Calculated properties

- Zn5S3Se2 (R3m): vdW-DF2 conduction-band effective mass 0.12 m_e
- Zr3IrCoNiAl3 (P-6): LDA density of states N(E) averaged over approximately E_F ± 0.4 eV 0.553 states/eV per atom